First-principles data

According to the study of adsorption in HSE06 (starting from r2SCAN+rVV10's structures), the (102) surface of Ga4 Ge1 Sb2 Te1 (space group #121) has a HSE06 adsorption energy of CO of -0.21 eV.
At the the study of adsorption in HSE06 (starting from r2SCAN's structures) level, the (110) surface of indium monophosphide (InP) shows a HSE06 adsorption energy of CO of -0.19 eV.
At the the study of adsorption in HSE06 (starting from r2SCAN's structures) level, the (221) surface of Pt5 Sc3 (space group #65) shows a HSE06 adsorption energy of CO of -1.771 eV.
At the the study of adsorption in HSE06 (starting from r2SCAN's structures) level, the (010) surface of Nb2 O8 Ti1 Zn1 (space group #15) shows a HSE06 adsorption energy of CO of -0.31 eV.
At the the study of adsorption in HSE06 (starting from r2SCAN's structures) level, the (112) surface of Pt2 Sc1 Si1 (space group #63) shows a HSE06 adsorption energy of CO of -1.46 eV.
At the the study of adsorption in HSE06 (starting from r2SCAN+rVV10's structures) level, the (110) surface of ordered Ge0.5Si0.5S2 (space group #82) shows a HSE06 adsorption energy of CO of -0.15 eV.
At the the study of adsorption in HSE06 (starting from r2SCAN's structures) level, the (131) surface of Ge4 Lu1 Zr5 (space group #38) shows a HSE06 adsorption energy of CO of -2.739 eV.
At the the study of adsorption in HSE06 (starting from r2SCAN+rVV10's structures) level, the (10-10) surface of wurtzite magnesium telluride (space group #186) shows a HSE06 adsorption energy of CO of -0.37 eV.
According to the study of adsorption in HSE06 (starting from r2SCAN+rVV10's structures), the (001) surface of Mo2 Ru1 Se4 (space group #2) (slab: large) has a HSE06 adsorption energy of CO of -1.49 eV.
At the the study of adsorption in HSE06 (starting from r2SCAN's structures) level, the (100) surface of Cu1 Te2 Y1 (space group #10) shows a HSE06 adsorption energy of CO of -0.44 eV.
At the the study of adsorption in HSE06 (starting from r2SCAN+rVV10's structures) level, the (100) surface of C1 Pt1 Zr3 (space group #62) (slab: large) shows a HSE06 adsorption energy of CO of -2.74 eV.
According to the study of adsorption in HSE06 (starting from r2SCAN+rVV10's structures), the (010) surface of Ag2C6H3O4SBr·H2O (space group #14) has a HSE06 adsorption energy of CO of -0.28 eV.
According to the study of adsorption in HSE06 (starting from r2SCAN's structures), the (111) surface of Cs2NaMoCl6 double perovskite (space group #225) has a HSE06 adsorption energy of CO of -0.16 eV.
At the the study of adsorption in HSE06 (starting from r2SCAN+rVV10's structures) level, the (110) surface of Al2 Mg1 N4 Si1 (space group #31) (slab: large) shows a HSE06 adsorption energy of CO of -1.27 eV.
According to the study of adsorption in HSE06 (starting from r2SCAN's structures), the (01-18) surface of Ru4 Si1 Ti3 (space group #166) has a HSE06 adsorption energy of CO of -2.482 eV.
At the the study of adsorption in HSE06 (starting from r2SCAN's structures) level, the (100) surface of Ag1 Cu1 Sn1 Te4 Zn1 (space group #82) shows a HSE06 adsorption energy of CO of -0.31 eV.
According to the study of adsorption in HSE06 (starting from r2SCAN's structures), the (0001) surface of Pt3 Sc5 (space group #193) has a HSE06 adsorption energy of CO of -2.338 eV.
At the the study of adsorption in HSE06 (starting from r2SCAN's structures) level, the (100) surface of Al1 Ca3 Sb3 (space group #62) shows a HSE06 adsorption energy of CO of -0.36 eV.
At the the study of adsorption in HSE06 (starting from r2SCAN+rVV10's structures) level, the (0001) surface of Sn2 Te3 (space group #166) shows a HSE06 adsorption energy of CO of 0.00 eV.
According to the study of adsorption in HSE06 (starting from r2SCAN's structures), the (102) surface of Ag1 In1 S4 Zn2 (space group #121) (slab: large) has a HSE06 adsorption energy of CO of -0.23 eV.
At the the study of adsorption in HSE06 (starting from r2SCAN+rVV10's structures) level, the (100) surface of Be1 Hg3 Te4 (space group #215) shows a HSE06 adsorption energy of CO of -0.02 eV.
According to the study of adsorption in HSE06 (starting from r2SCAN's structures), the (001) surface of Ba1 Nb4 O6 (space group #123) has a HSE06 adsorption energy of CO of -0.818 eV.
According to the study of adsorption in HSE06 (starting from r2SCAN+rVV10's structures), the (110) surface of Cl4 F1 U1 (space group #87) has a HSE06 adsorption energy of CO of -0.01 eV.
At the the study of adsorption in HSE06 (starting from r2SCAN's structures) level, the (001) surface of Ag2 Cd1 Sn1 Te4 (space group #121) shows a HSE06 adsorption energy of CO of -0.04 eV.
At the the study of adsorption in HSE06 (starting from r2SCAN+rVV10's structures) level, the (10-2) surface of Bi1 Sb3 Se6 (space group #11) shows a HSE06 adsorption energy of CO of -0.01 eV.
According to the study of adsorption in HSE06 (starting from r2SCAN+rVV10's structures), the (001) surface of ordered Ag2Te0.5Se2.5 (space group #2) (slab: large) has a HSE06 adsorption energy of CO of 0.01 eV.
According to the study of adsorption in HSE06 (starting from r2SCAN's structures), the (110) surface of sulvanite copper tantalum telluride has a HSE06 adsorption energy of CO of -1.18 eV.
According to the study of adsorption in HSE06 (starting from r2SCAN's structures), the (30-1) surface of As1 Cd2 Ge2 P3 (space group #5) (slab: large) has a HSE06 adsorption energy of CO of -0.42 eV.
At the the study of adsorption in HSE06 (starting from r2SCAN+rVV10's structures) level, the (001) surface of dibismuth triselenide (Bi2Se3) (space group #12) shows a HSE06 adsorption energy of CO of 0.02 eV.
According to the study of adsorption in HSE06 (starting from r2SCAN+rVV10's structures), the (0001) surface of Ca1 Sb2 Te4 (space group #166) has a HSE06 adsorption energy of CO of 0.01 eV.
According to the study of adsorption in HSE06 (starting from r2SCAN+rVV10's structures), the (100) surface of orthorhombic MgSiN2 (space group Pna21) has a HSE06 adsorption energy of CO of -0.94 eV.
According to the study of adsorption in HSE06 (starting from r2SCAN's structures), the (001) surface of zirconium orthogermanate (ZrGeO4) (space group #88) has a HSE06 adsorption energy of CO of -0.53 eV.